Crystal  Symmetry  Case  Method  Result  observed
CdMgTe2  P3m1  -  mBJ  electron effective mass 0.19 m_e  -
CdNi3O4  Pm-3m  [111] axis strained uniaxially by +1%  CHGNet 0.3.0 (machine-learned potential)  elastic strain energy 0.418 meV/atom; uniaxial stress (+ tensile, − compressive) 1.317 GPa  -
Na5Cl4Br  R-3m  +1.2% biaxial strain in the (0001) plane  GGA-PBEsol  mean atomic volume 23 Å^3/atom  -
KCu2NbSe4  Ama2  -  HSE  calculated lowest direct band-gap energy E_dir 2.341 eV  -
Ti3MoAl8  Imm2  -3% (001) biaxial strain  GGA-PBEsol  calculated bandgap 0.0 eV  -
NaCl-type vanadium monohydride  -  -  WC  mean atomic volume 7 Å^3/atom  -
Y4Sc3InN8  P2/m  -  HSEsol  calculated bandgap 1.3 eV  -
Sn2MgO3  Cmm2  -  PBE+D3(BJ)  ρ_calc 5.016 g/cm3; mean nearest-neighbour distance 2.073 Å; lattice constant a 5.419 Å; lattice parameter c 4.657 Å; mean distance d_avg of the 4 nearest atoms from the Mg site 2.003 Å  -
MgSiO3  R32  -  r²SCAN  electron effective mass 0.39 m_e  -
LaGa2  P6/mmm  with the lattice vectors of LaCu2  GGA-PBEsol  electronic density of states near the Fermi level (within about 0.2 eV) 0.578 states/eV per atom; mean Fermi velocity ⟨v_F⟩ 4.546 10⁵ m/s  -
NaCrSe2  R-3m  +1% biaxial strain in the (0001) plane  PBE+U  largest local spin magnetic moment μ_spin 3.337 Bohr magnetons  unstrained NaCrSe2 (R-3m): ordered moment = 2.36 μB (for Cr, powder neutron diffraction)
IrRu  P4/mmm  -  LDA  electronic density of states near the Fermi level (within about 0.4 eV) 0.903 states/eV per atom  -
Pb2BiTaO6  Amm2  -  LDA  calculated bandgap 1.3 eV  -
scheelite-type hafnium germanate  -  [100] axis strained uniaxially by -1.5%  GGA-PBE  elastic strain energy 2.409 meV/atom; uniaxial stress (+ tensile, − compressive) -4.656 GPa  -
HfTi2GeO8  Pmm2  -  GGA-PBEsol  E_f -2.9 eV atom⁻¹  -
rutile hafnium dioxide  -  under biaxial strain of +2% in the (001) plane, other dimensions fixed  GGA-PBE  lowest optical-branch frequency at the BZ center (negative for an imaginary mode) 90.67 cm^-1; mean electronic dielectric constant ε_∞ 4.635  unstrained HfO2 (phase not stated): electronic permittivity = 4 (refractive index squared)